When an ordered monolayer of the thiol C12H23F3S (R-SH → RS* + ½ H2, R = 12,12,12-trifluorododecyl) on bare Ag(111) (4.63 molecules per nm², 1 per cell) is calculated with optB88-vdW on rev-vdW-DF2 geometries (remark: not checked against measurements; noisy by about 0.05 eV), the substrate work function before coating is 4.80 eV. We ran BEEF-vdW on rev-vdW-DF2 geometries on an ordered monolayer of the phosphonic acid C12H24F3O3P (R-PO(OH)2 → RPO3H* + ½ H2, R = 12,12,12-trifluorododecyl) on bare Al(111) substrate (4.15 molecules per nm², 2 per cell) (remark: not checked against measurements) and found that its substrate work function before coating is 4.27 eV.